DFT results

At the r²SCAN+rVV10 level, rhombohedral CN2Ni [R-3m] shows a formation enthalpy of 0.01 eV/atom.
Experimentally, ReSi (P213) has a formation enthalpy of -52.7 kJ/mol (298 K). At the DFT (r2SCAN) level, tetragonal rhenium silicide ReSi [P4/nmm] shows a formation enthalpy of -0.29 eV/atom.